Computed values

Compound  System  Method  Remark  Result
low-density a-InGaZnO4 model with ρ = 5.53 g·cm⁻³  Zn atom (bonded to 4 O and 1 H; to 3 O without the defect; 1.74 Å from the defect) at an O vacancy holding two H (charge +2; as one H on metal and a hydroxyl; the missing O was bonded to 1 Ga and 2 Zn; nearest metals Ga at 2.1 Å, Zn at 2.2 Å, Zn at 2.5 Å, Zn at 3.3 Å and Ga at 3.9 Å)  LAK on r²SCAN geometries  such values missed their lab check; a learned potential made the glass  zinc-67 quadrupolar coupling C_Q 28.2 MHz
amorphous oxide of In and Zn in the atomic ratio 1:2  Zn atom (bonded to 4 O; 3.91 Å from the defect) at interstitial H (charge -1; as a hydroxyl; nearest metals Zn at 2.3 Å, Zn at 2.4 Å, Zn at 2.5 Å, In at 2.8 Å and Zn at 3.0 Å)  DFT-r2SCAN  such values missed their lab check; a learned potential made the glass; metals trap two of the electrons, and in HSE06 such forms are almost never as stable as charge +1  zinc-67 quadrupolar coupling C_Q 23.2 MHz; η (EFG) 0.27
amorphous In-Ga-Zn oxide (In:Ga:Zn = 1:3:6)  Zn atom (bonded to 5 O at 1.98 to 2.47 Å), defect-free, quenched sample 4  LAK on r²SCAN geometries  such values missed their lab check; a learned potential made the glass  zinc-67 quadrupolar coupling C_Q -13.7 MHz
a-In–Ga–Zn–O with cation ratio In:Ga:Zn = 1:1:4  Zn atom (bonded to 4 O at 1.92 to 2.08 Å), non-defective cell, melt-quench realization 1  HSE06 on r²SCAN geometries  such values missed their lab check; a learned potential made the glass  zinc-67 quadrupolar coupling C_Q 27.5 MHz
amorphous oxide of In and Zn in the atomic ratio 1:3  Zn atom (bonded to 4 O and 1 H; to 5 O without the defect; 1.92 Å from the defect) at interstitial H (charge -1; as H on metal; nearest metals Zn at 1.6 Å, Zn at 1.9 Å, In at 2.7 Å, Zn at 2.9 Å and Zn at 2.9 Å)  LAK on r²SCAN geometries  such values missed their lab check; a learned potential made the glass; usually not the lowest form at this charge; includes a lasting rearrangement of the glass  zinc-67 quadrupolar coupling C_Q 18.1 MHz
amorphous In-Ga-Zn oxide (In:Ga:Zn = 3:1:2)  Zn atom (bonded to 4 O; 2.37 Å from the defect) at an O vacancy holding two H (charge +2; as one H on metal and a hydroxyl; the missing O was bonded to 1 In, 1 Ga and 2 Zn; nearest metals Zn at 1.7 Å, Ga at 2.0 Å, Zn at 2.1 Å, In at 3.0 Å and Ga at 3.4 Å)  LAK on r²SCAN geometries  such values missed their lab check; a learned potential made the glass; includes a lasting rearrangement of the glass  zinc-67 quadrupolar coupling C_Q -22.6 MHz
amorphous In-Ga-Zn oxide (In:Ga:Zn = 3:1:1)  Zn atom (bonded to 4 O; 2.71 Å from the defect) at interstitial H (charge -1; as H on metal; nearest metals Ga at 1.7 Å, In at 1.8 Å, Zn at 2.7 Å, In at 3.2 Å and In at 3.3 Å)  LAK on r²SCAN geometries  such values missed their lab check; a learned potential made the glass; usually not the lowest form at this charge; the sign means little, as η is near 1  zinc-67 quadrupolar coupling C_Q 17.7 MHz
amorphous oxide of In and Zn in the atomic ratio 1:5  Zn atom (neighbours O at 1.92, 2.05 and 2.05 Å; H at 1.66 Å; nearest metal Zn at 2.72 Å; 1.66 Å from the defect) at an O vacancy holding one H (charge -1; as H on metal; the missing O was bonded to 1 In and 3 Zn; nearest metals Zn at 1.8 Å, Zn at 2.2 Å, In at 2.3 Å, Zn at 2.5 Å and Zn at 3.1 Å)  DFT-r2SCAN  such values missed their lab check; a learned potential made the glass; it may ionize in a larger cell; metals trap two of the electrons, and in HSE06 such forms are almost never as stable as charge +1  zinc-67 quadrupolar coupling C_Q -12.3 MHz; η (EFG) 0.72